Calculated properties

Q: What does HSE06 hybrid DFT give for the neutral point defect v_{Ga} (site 1 of 5) in Ga7AlSb8 [Pmm2, no. 25] (pure-element reservoirs, 32-atom supercell) (remark: doubtful: it includes the strain energy of another functional's geometry)?
A: The formation enthalpy is 2.87 eV.

Q: What does SevenNet-0 (machine-learned potential) give for the neutral point defect v_{Cu} (site 1 of 4) in Pt2AuCu9 [P4/mmm, no. 123] (pure-element reservoirs, 48-atom supercell)?
A: The formation enthalpy is 0.55 eV.

Task: estimate the DFT (PBEsol) result for the neutral point defect P_{i} in In2AlP3 [C222, no. 21] (pure-element reservoirs, 24-atom supercell).
Answer: formation enthalpy 2.91 eV

Task: estimate the r2SCAN+SOC result for the neutral point defect Se_{Te} in CdZn2SeTe2 [C222, no. 21] (pure-element reservoirs, 24-atom supercell) (remark: doubtful: it includes the strain energy of another functional's geometry).
Answer: formation enthalpy -0.47 eV

Task: estimate the r2SCAN meta-GGA result for the neutral point defect N_{i} in Nb5B2As [Fmmm, no. 69] (pure-element reservoirs, 32-atom supercell).
Answer: formation enthalpy -0.33 eV

Task: estimate the HSE06 hybrid DFT result for a neutral Al-on-B antisite in ScAl2B6 [P6/mmm] (54-atom cell, from the pure elements) (remark: doubtful: it includes the strain energy of another functional's geometry).
Answer: formation enthalpy 4.13 eV

Q: What does HSE06 hybrid DFT give for a neutral Mg vacancy in BaMg4In8 [C2/m] (26-atom cell, from the pure elements) (remark: doubtful: it includes the strain energy of another functional's geometry)?
A: The formation enthalpy is 0.53 eV.

Task: estimate the MACE-MPA-0 (machine-learned potential) result for the neutral point defect v_{Pt} (site 3 of 4) in Zr2MnPt9 [P4/mmm, no. 123] (pure-element reservoirs, 24-atom supercell).
Answer: formation enthalpy 2.17 eV

Task: estimate the PET-OMat-S (machine-learned potential) result for the neutral point defect v_{N} in InN [I4/mmm, no. 139] (32-atom supercell at -2.4% equibiaxial strain parallel to (001), In-rich growth conditions).
Answer: formation enthalpy 1.70 eV

Task: estimate the HSE06 hybrid DFT result for the neutral point defect v_{Si} (next to 1 Ir and 8 Ni) in IrNi3Si2 [Pmc2_1, no. 26] (pure-element reservoirs, 24-atom supercell) (remark: doubtful: it includes the strain energy of another functional's geometry).
Answer: formation enthalpy 3.86 eV

Q: What does DFT-LDA give for a neutral Te vacancy (site 4 of 4) in In7GaTe8 [C2] (32-atom cell, from the pure elements) (remark: doubtful: it includes the strain energy of another functional's geometry)?
A: The formation enthalpy is 1.55 eV.

Task: estimate the HSE06 hybrid DFT result for the neutral point defect Fe_{In} in Mn2FeInN [P4/mmm, no. 123] (pure-element reservoirs, 30-atom supercell) (remark: doubtful: it includes the strain energy of another functional's geometry).
Answer: formation enthalpy -0.73 eV

Task: estimate the optPBE-vdW result for a neutral F interstitial in La2H2Cl3I [P3m1] (32-atom cell, from the pure elements) (remark: doubtful: it includes the strain energy of another functional's geometry).
Answer: formation enthalpy -1.62 eV

Task: estimate the AM05 result for the neutral point defect Al_{Ru} in RuCoCu2Al6 [P3m1, no. 156] (pure-element reservoirs, 40-atom supercell) (remark: doubtful: it includes the strain energy of another functional's geometry).
Answer: formation enthalpy 1.49 eV

Task: estimate the HSE06 hybrid DFT result for a neutral Al vacancy in LaYGaAl [F-43m] (32-atom cell, from the pure elements) (remark: doubtful: it includes the strain energy of another functional's geometry).
Answer: formation enthalpy 1.05 eV

Task: estimate the HSE06 hybrid DFT result for the neutral point defect N_{i} in Li2HfF6 [P-31m, no. 162] (pure-element reservoirs, 27-atom supercell).
Answer: formation enthalpy 6.46 eV